formula & symmetry & functional & remark & ΔEf [eV atom⁻¹] \\
\hline
ZnMg3SeTe3 & Pmm2 & PBEsol & - & -0.77 \\
mercury tin sulfide (HgSnS2) & P4/mmm, tetragonal & RPA@r2SCAN & doubtful: it includes the strain energy of another functional's geometry & -0.29 \\
tungsten hafnium telluride (WHf3Te8) & P-6m2, hexagonal & rVV10 & - & -0.43 \\
sodium tetraiodoaluminate & I-4, tetragonal & r2SCAN & - & -1.18 \\
rhodium copper silicide (Rh2CuSi) & Fm-3m, cubic & PBEsol & - & -0.58 \\
VZn3Cu2 & P4/mmm & PBEsol & - & -0.08 \\
BeCdGeTe4 & I-4, tetragonal & PET-MAD-S 1.6 (machine-learned potential) & - & -0.31 \\
FrCs2I3Cl6 & C2/m, monoclinic & r2SCAN+D4 & doubtful: it includes the strain energy of another functional's geometry & -1.44 \\
Ti6PdPt intermetallic & Pm-3, cubic & SCAN+rVV10 & - & -0.66 \\
FeNi5 intermetallic & P-62m, hexagonal & MACE-MPA-0 (machine-learned potential) & - & -0.04 \\
HgInF5 & Cmcm & r2SCAN+rVV10 & doubtful: it includes the strain energy of another functional's geometry & -2.27 \\
Au2Al2SeS3 & C2, monoclinic & HSE06 & - & -0.69 \\
W2MoSiC4 & P3m1, trigonal & RPA@r2SCAN & - & 0.43 \\
RaSrSeTe & R3m & SCAN+rVV10 & - & -2.07 \\
InSc2AlSb4 & R3m & r2SCAN & - & -0.43 \\
zirconium tantalum niobium nitride (ZrTaNb2N4) & Pmm2, orthorhombic & WC & doubtful: it includes the strain energy of another functional's geometry & -1.44 \\
lanthanum copper gold germanide (LaCuAuGe2) & I-4m2, tetragonal & PBEsol & - & -0.62 \\
Cd3Ga3Sb3SeS2 & Cm & MACE-MPA-0 (machine-learned potential) & - & -0.39 \\
hafnium disulfide & Pca2_1, orthorhombic & r2SCAN & - & -1.69 \\
rhodium silicide (RhSi2) & Fm-3m, cubic & RPA@r2SCAN & - & -0.40 \\
CoMn & Pm-3m & RPA@PBEsol & doubtful: it includes the strain energy of another functional's geometry & -0.05 \\
Rh4As4Se3S & Cm, monoclinic & r2SCAN & - & -0.66 \\
TaW2Nb2 & I4/mmm & PBEsol & - & -0.07 \\
scandium gold germanide (ScAuGe) & F-43m, cubic & RPA@r2SCAN & - & -0.67 \\